Computed values

LiBSiO₄ (I-4, tetragonal), at 5 gigapascals; PET-OMat-S (machine-learned potential); mean lattice thermal conductivity at 300 K: 29.23 W/(m K); lattice thermal conductivity across the c axis at 300 K: 29.43 W/(m K); lattice thermal conductivity along the c axis at 300 K: 28.82 W/(m K); mean lattice thermal conductivity at 300 K with a single isotope of each element: 29.92 W/(m K)